DFT results

r2SCAN+rVV10 run on barium uranate (BaUO₄) in R3̄m, (101̄1) facet finished: specific surface energy = 0.92 J m⁻²
r2SCAN run on scheelite-type silver perrhenate finished: volumetric mass density = 7.12 g/cm^3, energy relative to the most stable decomposition products = -147 meV per atom, cohesive energy (E_coh) = 4.99 eV atom⁻¹; vs experiment: density = 7.05 g/cm³ (298 K)
Our DFT code (PBEsol) run on Si: silicon with 2 C and 2 O added, structure b14e8a finished: E_rel (start = 0) = -0.13 eV
PBE run on IrAuBe2 in Fm-3m finished: volumetric mass density = 14.36 g/cm^3, energy relative to the most stable decomposition products = 51 meV per atom, cohesive energy (E_coh) = 4.78 eV atom⁻¹, N(E_F) = 0.31 per eV per atom
r2SCAN+rVV10 run on Ra2CuO2I in R-3m, (0001) surface (remark: may be polar) finished: specific surface energy = 1.12 J m⁻²
r2SCAN+rVV10 run on Ce₂N₂Te in C2/m, (201̄) facet finished: specific surface energy = 0.77 J m⁻²
VASP (PBEsol with hybrid band edges) run on WS2, doped with 10^20.6 cm⁻³ Ta, grown at 800 °C with anion share 1 (remark: in holes, at the solubility limit) finished: log10 of the maximum achievable doping in cm⁻³ = 19.09
r2SCAN+rVV10 run on monoclinic AlGaO₃ in C2/m finished: volume per atom = 9.9 Å³ per atom
r2SCAN run on MgK₆O₄ in P6₃mc finished: volume per atom = 18.5 Å³ per atom
VASP (PBE, initial state) run on H₂N–Si–NH–Si(O)–F surface dimer under +0.5% strain finished: 2p core-level shift (CLS) of the left silicon atom = 0.26 eV, right-atom Si 2p BE shift = 0.91 eV
PBE run on SnY₃ in Pm3̄m, (211) facet finished: specific surface energy = 1.01 J m⁻²
r2SCAN run on Rh₂Ta₇Lu in P4/mmm, (001) facet finished: work function φ = 2.46 eV
DD-r2SCANH with spin-orbit coupling run on CdCaLi₄O₄ in P2/m finished: DD-r²SCANH direct–fundamental gap difference E_g,dir − E_g = 0.20 eV
r2SCAN run on Mg₄AcCa₂Ge₄ in Immm finished: volumetric mass density = 4.49 g/cm^3, cohesive energy (E_coh) = 3.34 eV atom⁻¹, N(E_F) = 0.231 per eV per atom
r2SCAN run on Co₂LaB₂C in I4/mmm, (112) facet, NSP calculation finished: work function φ = 3.56 eV
RPBE run on CuLaSi in I4₁md, (112) facet (remark: on the Cu side of (112), nearest to Cu and Si) finished: RPBE activation energy for N₂ dissociation from the gas phase = 0.82 eV
r2SCAN run on CuZr₂SbP₂ in R3m finished: net magnetization = 0.00 Bohr magnetons per atom
Our DFT code (PBEsol) run on BN: monolayer hexagonal BN with 3 C and 1 O added, and 3 B removed, structure 1e024d finished: E_rel (start = 0) = -2.83 eV
band alignment (HSE06, as a correction to r2SCAN+rVV10) run on 2H delafossite copper indium oxide, (101̄0) facet, against: TiO2 finished: electron barrier height Φ_e from rutile-phase TiO₂ at the lowest-energy face calculated with HSE06 = 0.79 eV, energy barrier for hole transfer from rutile-phase TiO₂ calculated with HSE06 = -2.45 eV, HSE06 barrier height min(Φ_e, Φ_h) from TiO₂ (rutile) = -2.45 eV
Quantum ESPRESSO (PBE, charged gate) run on CN|Ge1Si1Ge2Si1|Cl at −3% strain with 8.3×10¹² electrons per cm² finished: energy-gap Stark shift = -49 meV, gate bias = -2.80 V, capacitance-equivalent thickness (CET) = 1.80 nm
PBE run on Ru₂KP₂ in I4/mmm finished: volume per atom = 20.7 Å³ per atom
r2SCAN run on Co2GaSn2 in P-3m1, no spin finished: elastic shear modulus = 62 GPa, Young's modulus E = 161 GPa
HSE06, with the vacuum from r2SCAN+rVV10 run on AuOF in C2/c, (100) surface finished: IP (HSE06, most stable facet) = 9.61 eV, electron affinity χ calculated with HSE06 = 7.01 eV
the learned potential PET-MAD, at its own relaxed structure and not DFT's run on InAcGe in P3m1 finished: volume V after geometry optimisation with a machine-learned force field = 29.46 Å³ per atom, formation energy ΔE_f with structures relaxed and evaluated by a machine-learned interatomic potential = -0.593 eV atom⁻¹, MLIP energy above competing phases (MLIP-relaxed structures) = 33 meV per atom